InNb2Rh2Sb in I-42d, (110) face, d_slab = 6.5 Å; HSE06 (remark: doubtful: it includes the strain energy of another functional's geometry); surface energy 2.1 J/m²
YPdAl5 in P4/mmm, neutral Pd-on-Al antisite (12-fold site), 28-atom cell; LDA; density of states within about 0.4 eV of the Fermi level 0.281 states/eV per atom
zirconium diselenide in Pca2_1; LAK; computed band gap 1.1 eV [measured: ZrSe2 (1T, P-3m1): band gap 1.1 eV]
HKPd in Cmcm, (100) face, d_slab = 13.6 Å; HSE06; ionization potential 3.9 eV
ordered Sn0.5Si0.5C in R3m, Al-for-Sn substitution, 1 out of 7; PBEsol+D3(BJ) (remark: doubtful: it includes the strain energy of another functional's geometry); substitution energy -1.6 eV
AcZnPO in P4/nmm, (100) surface, 18.3 Å film; mBEEF; ionization potential 4.0 eV
SiTi5 in Cmmm; r²SCAN; lattice constant a 3.907 Å; lattice constant b 12.97 Å; lattice constant c 3.817 Å; density 4.592 g/cm³; mean distance to the nearest neighbour 2.733 Å; shortest distance between two atoms 2.731 Å
ordered Zr0.5Ti0.5Te3 in P-1; HSE06+D3(BJ); density of states within about 0.4 eV of the Fermi level 0.234 states/eV per atom
CoRuScZr in F-43m, (110) face, d_slab = 8.9 Å; r2SCAN+rVV10; work function 4.2 eV
AlCl6Sc in R3; LDA (remark: doubtful: it includes the strain energy of another functional's geometry); formation energy -2.1 eV per atom
BeZn2STe2 in P63mc; MACE-MPA-0 (machine-learned potential); lowest optical phonon at the zone centre (negative if imaginary) 24.68 cm⁻¹
Co2ScTi in Fm-3m, (110) face, d_slab = 4.3 Å; optPBE-vdW (remark: doubtful: it includes the strain energy of another functional's geometry); surface energy 1.6 J/m²
ordered Ga0.5Al0.5As0.5Sb0.5 in R3m, neutral Sb interstitial, supercell size: 32 atoms; vdW-DF3-opt2; computed gap between filled and empty levels 0.000 eV
HgO in P3221, P substituting for O, 1 in 12; r2SCAN+D3(BJ)-ATM; net spin moment of the cell 1 μB; largest spin moment on one atom 0.365 μB
Pd5Sn in C2/m, (100) surface, 12.4 Å film; HSE06; work function 4.6 eV
NSc6Sn2 in Fm-3m, (111) face, d_slab = 10.3 Å; PBEsol; work function 3.8 eV
Co3NiSe7S in Cm; HSE06; density of states within about 0.4 eV of the Fermi level 0.322 states/eV per atom
Ta2Au in Fmmm, (100) surface, 9.1 Å film; r²SCAN; mean distance to the nearest neighbour 2.785 Å; distance between the film's outermost nuclei 7.467 Å; shortest distance between two atoms 2.746 Å
Al2GaO6Sc in R3; PBEsol; formation energy -2.9 eV per atom
MgPb4S2Se3 in R3m; PET-OMat-S (machine-learned potential); bulk modulus 48 GPa
ordered W0.5Mo0.5S0.5Se1.5 in Pmc2_1, 2D sheet, 3-layer stack; r2SCAN+D3(BJ); cleavage energy 0.5 J/m²
Nb3V in Fm-3m, (110) face, d_slab = 6.8 Å; optB88-vdW (remark: doubtful: it includes the strain energy of another functional's geometry); surface energy 2.3 J/m²
MgPd2Zn in P4/mmm, (110) surface, 4.2 Å film; vdW-DF3-opt1 (remark: doubtful: it includes the strain energy of another functional's geometry); surface energy 1.4 J/m²
AlIn6P7 in R3m, Ga-for-In substitution (site 2 of 6), 1 out of 18; HSE06; computed widest gap near the Fermi level 1.652 eV; computed gap between filled and empty levels 1.652 eV